{"formula": "disilicon dinitride oxide (Si2N2O)", "case": "nitrogen recoil atom, sinoite-type, c < b < a setting, 3-coordinated by Si, 200-atom cell, T = 0 K, PKA direction ~3° from [100], 59° from the closest bond direction, passing 1.1 Å from the O atom 2.5 Å ahead, one run, E_PKA = 18.8 eV", "xc": "PBEsol on r2SCAN geometries", "remark": "not checked against measurements", "excess potential energy ΔE_pot over the pristine lattice at the trajectory's highest-energy snapshot [eV]": 14.36}
{"formula": "GaN", "sg": "P63mc", "case": "recoiling N atom, wurtzite structure, bonded to 4 Ga, 192-atom cell at 0 K, kicked along [0.45 -1 0.55 0.56], 32° from pointing at a bonded neighbour, on a line that passes 1.0 Å from the Ga atom 1.6 Å ahead, one trajectory after a recoil of 15.7 eV", "xc": "PBEsol on r2SCAN geometries", "remark": "not checked against measurements", "excess potential energy ΔE_pot over the pristine lattice at the trajectory's highest-energy snapshot [eV]": 12.72}